Calculated properties

Within r2SCAN meta-GGA, an O atom (neighbours Zn at 2.05 Å (which has 4 O), In at 2.17 Å (5 O), In at 2.19 Å (3 O), In at 2.30 Å (6 O); 2.94 Å from the defect) at an O vacancy (charge 0; the missing O was bonded to 2 In and 1 Zn; nearest metals In at 1.8 Å, Zn at 2.2 Å, In at 2.5 Å, Ga at 3.3 Å and In at 3.6 Å) in low-density amorphous InGaZnO4 (4.75 g/cm³) (remark: not checked against measurements; a learned potential made the glass; includes a lasting rearrangement of the glass; with the core hole its sign may differ) is found to have an O 1s binding energy shift in the initial-state approximation, relative to the O mean in the pristine film of 0.68 eV and a ΔEB(O 1s, initial state) with respect to the same site in the defect-free cell of 0.58 eV.